First-principles data

Compound  Symmetry  Functional  Result
Sr4GaSb4  P42/nmc  r2SCAN+rVV10  ε1 at 633 nm 9.2; absorptive part ε2 of the complex permittivity for 633 nm light 4.1
intermetallic Sc₃Ir₂Ga₄  C2/m, No. 12  r2SCAN  intensity reflection coefficient at 450 nm 47 %; intensity reflection coefficient at 550 nm 48 %; intensity reflection coefficient at 633 nm 53 %; intensity reflection coefficient at 650 nm 54 %
intermetallic VMoRh  P4/nmm, No. 129  r2SCAN  density of electronic states at εF 0.54 per eV per atom
Nd₂GeB₂O₈  Pbcn, No. 60  r2SCAN  principal EFG component Vzz at the Ge site -6.08 ×10²¹ V/m²; (Vxx − Vyy)/Vzz at the Ge site 0.22; abs(CQ) for Ge 28.8 MHz; frequency of the uppermost Ge NQR line 4.79 MHz; principal EFG component Vzz at the B site -0.63 ×10²¹ V/m²; (Vxx − Vyy)/Vzz at the B site 0.34